Computed values

According to r2SCAN on HSE06 geometries, a defect pair of a carbon-on-silicon antisite defect and vanadium incorporated on the silicon sublattice in 4H-silicon carbide (4H polytype, charge -1, spin 1, on the quasi-cubic site of Si and the quasi-cubic site of Si, about C1 symmetry, nucleus: Si with 4 C at 1.85 to 1.91 Å, 3.17 Å from the atom with the most spin) (remark: the isotropic part lacks core polarization) has a ²⁹Si isotropic hf coupling (A_xx + A_yy + A_zz)/3 of -17.1 MHz and a silicon-29 dipolar hyperfine coupling constant (A∥ − A_iso)/2 of -0.80 MHz.
According to DD-PBE0 on HSE06 geometries, the zinc–nickel complex (Zn_Si–Niᵢ) in Si (silicon) (charge -1, spin 1/2, about Cs symmetry, nucleus: Si with 4 Si at 2.36 Å, 8.01 Å from the atom with the most spin, mean of 2 alike) (remark: the isotropic part lacks core polarization) has a ²⁹Si isotropic hf coupling (A_xx + A_yy + A_zz)/3 of -8.12 MHz and a silicon-29 dipolar hyperfine coupling constant (A∥ − A_iso)/2 of -1.66 MHz.
According to HSE06, the aluminum–silicon complex (Al_Hf–Si_Hf) in HfZrO₄ (HZO) (Pc, no. 7) (polar orthorhombic phase, Hf and Zr in alternate (001) planes, charge 0, spin 1/2, about C1 symmetry, nucleus: Si with 4 O at 1.67 to 1.70 Å, part of the defect, 2.86 Å from the atom with the most spin) (remark: a lower, rearranged state exists; the isotropic part lacks core polarization) has a ²⁹Si isotropic hf coupling (A_xx + A_yy + A_zz)/3 of 1.35 MHz and a silicon-29 dipolar hyperfine coupling constant (A∥ − A_iso)/2 of -0.42 MHz.
According to DD-PBE0 on HSE06 geometries, tantalum incorporated on the silicon sublattice (Ta_Si) in zincblende GeSi (an ordered alloy, charge 0, spin 1/2, about D2d symmetry, nucleus: Si with 4 Ge at 2.39 to 2.41 Å, 3.97 Å from the atom with the most spin, mean of 8 alike) (remark: the isotropic part lacks core polarization) has a ²⁹Si isotropic hf coupling (A_xx + A_yy + A_zz)/3 of -36.8 MHz and a silicon-29 dipolar hyperfine coupling constant (A∥ − A_iso)/2 of -1.25 MHz.
According to PBEsol on HSE06 geometries, B on Si's site next to N on O's site in HfSiO4 (I41/amd) (charge +3, spin 1/2, about C1 symmetry, nucleus: Si with 4 O at 1.62 to 1.64 Å, 3.06 Å from the atom with the most spin) (remark: the isotropic part lacks core polarization) has a ²⁹Si isotropic hf coupling (A_xx + A_yy + A_zz)/3 of 0.03 MHz and a silicon-29 dipolar hyperfine coupling constant (A∥ − A_iso)/2 of -0.47 MHz.
At the HSE06 level, the silicon–hydrogen complex (Si_Ge–Hᵢ) in Ge (germanium) (at the measured lattice, charge 0, spin 1/2, about C3v symmetry, nucleus: Si with 1 H at 1.59 Å and 3 Ge at 2.37 to 2.38 Å, part of the defect, 3.32 Å from the atom with the most spin) (remark: this charge is never the stable one; probably depends on the cell's size; the isotropic part lacks core polarization) shows a ²⁹Si isotropic hf coupling (A_xx + A_yy + A_zz)/3 of -151 MHz and a silicon-29 dipolar hyperfine coupling constant (A∥ − A_iso)/2 of -24.4 MHz.
According to DD-PBE0 on HSE06 geometries, the oxygen–silicon complex (O_N–Si_N) in β-silicon nitride (P6₃/m, no. 176) (charge -1, spin 1/2, on the N site with 3 Si at a mean 1.74 Å and the N site with 3 Si at a mean 1.74 Å, about C1 symmetry, nucleus: Si with 3 N at 1.75 to 1.78 Å, with the most spin) (remark: the isotropic part lacks core polarization) has a ²⁹Si isotropic hf coupling (A_xx + A_yy + A_zz)/3 of -1062 MHz and a silicon-29 dipolar hyperfine coupling constant (A∥ − A_iso)/2 of -48.5 MHz.
According to HSE06, the silicon–copper complex (Si_Hf–Cuᵢ) in monoclinic hafnia (P2₁/c, no. 14) (charge 0, spin 1/2, about C1 symmetry, nucleus: Si with 3 O at 1.64 to 1.67 Å, 1 Cu at 2.16 Å and 1 Hf at 2.85 Å, part of the defect, 2.16 Å from the atom with the most spin) (remark: the isotropic part lacks core polarization) has a ²⁹Si isotropic hf coupling (A_xx + A_yy + A_zz)/3 of -804 MHz and a silicon-29 dipolar hyperfine coupling constant (A∥ − A_iso)/2 of -34.1 MHz.
According to PBEsol on HSE06 geometries, La on Zr's site next to a vacancy of O in ZrSiO4 (I41/amd) (charge +2, spin 1/2, about C1 symmetry, nucleus: Si with 4 O at 1.60 to 1.65 Å, 1.65 Å from the atom with the most spin) (remark: the defect's images may have set the spin's place; the isotropic part lacks core polarization) has a ²⁹Si isotropic hf coupling (A_xx + A_yy + A_zz)/3 of 19.6 MHz and a silicon-29 dipolar hyperfine coupling constant (A∥ − A_iso)/2 of -0.66 MHz.
At the PBEsol on HSE06 geometries level, the gallium–germanium complex (Ga_Si–Ge_Si) in quartz (silica) (P3₂21, no. 154) (charge 0, spin 1/2, about C1 symmetry, nucleus: Si with 4 O at 1.60 to 1.62 Å, 3.62 Å from the atom with the most spin) (remark: HSE06, which gave the structure, may spread the hole too far; the isotropic part lacks core polarization) shows a ²⁹Si isotropic hf coupling (A_xx + A_yy + A_zz)/3 of 1.92 MHz and a silicon-29 dipolar hyperfine coupling constant (A∥ − A_iso)/2 of -0.27 MHz.
According to PBEsol on HSE06 geometries, Al on Si's site next to B on Si's site in Si2N2O (Cmc21) (charge 0, spin 1, about C1 symmetry, nucleus: Si with 1 O at 1.60 Å and 3 N at 1.70 to 1.81 Å, 4.29 Å from the atom with the most spin) (remark: the isotropic part lacks core polarization) has a ²⁹Si isotropic hf coupling (A_xx + A_yy + A_zz)/3 of 9.38 MHz and a silicon-29 dipolar hyperfine coupling constant (A∥ − A_iso)/2 of 0.20 MHz.
At the DD-PBE0 on HSE06 geometries level, Si on Ga's site next to a vacancy of Ga in zinc-blende GaP (F-43m) (charge +1, spin 3/2, about Cs symmetry, nucleus: Si with 4 P at 2.26 to 2.29 Å, part of the defect, 5.97 Å from the atom with the most spin) (remark: the ground state is unsure; the isotropic part lacks core polarization) shows a ²⁹Si isotropic hf coupling (A_xx + A_yy + A_zz)/3 of -1.43 MHz and a silicon-29 dipolar hyperfine coupling constant (A∥ − A_iso)/2 of -0.47 MHz.
According to r2SCAN on HSE06 geometries, the magnesium–silicon complex (Mg_Zr–Si_Zr) in monoclinic zirconium dioxide (charge -1, spin 1/2, about C1 symmetry, nucleus: Si with 4 O at 1.60 to 1.68 Å, part of the defect, 3.28 Å from the atom with the most spin) (remark: this charge is never the stable one; the isotropic part lacks core polarization) has a ²⁹Si isotropic hf coupling (A_xx + A_yy + A_zz)/3 of 1.93 MHz and a silicon-29 dipolar hyperfine coupling constant (A∥ − A_iso)/2 of -0.45 MHz.